Calculated properties

Within r2SCAN+rVV10, a neutral N atom on Si's site in hydrogen-covered 4H-SiC(11-20) (1.07 nm² supercell) (remark: includes a rearrangement of the surface; the dopant has lost some of that site's bonds) is found to have a mean length of the N atom's bonds to the host (in the top atomic layer) of 1.50 Å, a mean length of the N atom's bonds to the host (in the second atomic layer) of 1.54 Å, a mean length of the N atom's bonds to the host (in the third atomic layer) of 1.57 Å and a mean length of the N atom's bonds to the host (in the fourth atomic layer) of 1.58 Å. Within r2SCAN+rVV10, a neutral N atom on Si's site in H-terminated Si(001)-(2×1) under −3.0% biaxial strain (cell area 2.22 nm²) (remark: includes a rearrangement of the surface; the dopant has lost some of that site's bonds) is found to have a mean length of the N atom's bonds to the host (in the second atomic layer) of 1.80 Å.